First-principles data

DFT-HSE06 gives tetragonal (P42/nmc) ZrO2 with Y on 12.5% of the cation sites and F on 6.25% of the anion sites (stress-free, one quasi-random Zr28Y4O60F4 cell) (remark: not checked against measurements; the tetragonal cell is distorted, and is tetragonal only on average) a shortest lattice parameter of the pseudocubic cell of 5.127 angstrom, an intermediate-length cell edge in the pseudocubic setting of 5.134 angstrom and a longest pseudocubic lattice parameter of 5.231 angstrom.